First-principles data

Q: What does r2SCAN on HSE06 geometries give for Nb on Zr's site in monoclinic ZrO2 [P21/c] (charge 0, spin 1/2, about C1 symmetry, nucleus: O with 3 Zr at 2.16 to 2.28 Å and 1 Nb at 2.17 Å, 2.17 Å from the atom with the most spin)?
A: The ¹⁷O quadrupole coupling constant is -1.06 MHz and the Voronoi spin population of the atom is 0.032 electrons.

Q: What does r2SCAN on HSE06 geometries give for Hf on Al's site next to a vacancy of Al in θ-Al2O3 [C2/m] (charge +1, spin 3/2, on the Al site with 4 O at a mean 1.77 Å and the Al site with 4 O at a mean 1.77 Å, about Cs symmetry, nucleus: O with 3 Al at 1.77 to 1.97 Å, 3.81 Å from the atom with the most spin) (remark: the ground state is unsure)?
A: The ¹⁷O quadrupole coupling constant is 0.82 MHz and the Voronoi spin population of the atom is 0.224 electrons.

Task: estimate the r2SCAN on HSE06 geometries result for a pair made of Nb substituting for Hf and Sn substituting for Hf (Nb_Hf–Sn_Hf) in monoclinic hafnia (charge -2, spin 1/2, about C1 symmetry, nucleus: O with 1 Nb at 2.04 Å and 2 Hf at 2.07 to 2.13 Å, 2.04 Å from the atom with the most spin).
Answer: ¹⁷O quadrupole coupling constant 1.65 MHz and Voronoi spin population of the atom 0.036 electrons

Q: What does r2SCAN on HSE06 geometries give for a pair made of F substituting for O and Y substituting for Hf (F_O–Y_Hf) in hafnium silicate [I4_1/amd] (charge -1, spin 1/2, about Cs symmetry, nucleus: O with 1 Si at 1.64 Å and 2 Hf at 2.08 to 2.28 Å, 1.64 Å from the atom with the most spin, mean of 2 alike) (remark: this charge is never the stable one)?
A: The ¹⁷O quadrupole coupling constant is 2.90 MHz and the Voronoi spin population of the atom is 0.059 electrons.

Task: estimate the r2SCAN on HSE06 geometries result for a pair made of Al substituting for Zr and Ti substituting for Hf (Al_Zr–Ti_Hf) in HZO [Pc] (polar orthorhombic phase, Hf and Zr in alternate (001) planes, charge 0, spin 1/2, about C1 symmetry, nucleus: O with 1 Al at 1.98 Å, 1 Zr at 2.03 Å and 1 Hf at 2.14 Å, 2.47 Å from the atom with the most spin) (remark: a lower, rearranged state exists).
Answer: ¹⁷O quadrupole coupling constant -1.37 MHz and Voronoi spin population of the atom 0.121 electrons